First-principles data

formula & symmetry & measured & theory & result \\
\hline
YFeCo & P-6m2 & - & r2SCAN & B0 108 GPa \\
ZnCu6Ge & P-6m2, #187 & - & r2SCAN & nearest-neighbour spacing d(Cu–Cu) 2.55 angstrom; dNN(Cu–Ge) 2.58 angstrom; dNN(Cu–Zn) 2.58 angstrom \\
cinnabar-type HgSe & P3221 & HgSe (F-43m): band gap = 0.0 eV (zero-gap material) & HSE06 & theoretical Eg^dir 1.49 eV; theoretical Eg (with SOC) 1.40 eV; theoretical direct gap Eg,dir with spin-orbit coupling included 1.42 eV \\
Mg3NiRu2Sn3 & P-62m & - & r2SCAN & mean Mg Bader volume 5.7 Å³; mean Ni Bader volume 22.4 Å³; mean Ru Bader volume 22.8 Å³; mean Sn Bader volume 23.1 Å³ \\
GaLaBa2S5 & Cmc2_1, #36 & - & r2SCAN + SOC & magnitude of the valence-band spin splitting 0.00 meV; spin-splitting energy ΔE (CB) 0.00 meV \\
Ba2Mg6CuZn & Fm-3m & - & r2SCAN & Vzz(Zn) 0.00 ×10²¹ V/m² \\
YCoNiGe2 & I-4m2 & - & r2SCAN & worst-axis ρ0λ 16.0 ×10⁻¹⁶ Ω m²; current spin polarization 34 % \\
CuRhZrY & F-43m, #216 & - & r2SCAN & N_4d(EF) of Y in states/(eV·Y atom) 0.58; N_4d(EF) of Zr in states/(eV·Zr atom) 1.31; N_4d(EF) of Rh in states/(eV·Rh atom) 0.36; N_3d(EF) of Cu in states/(eV·Cu atom) 0.13 \\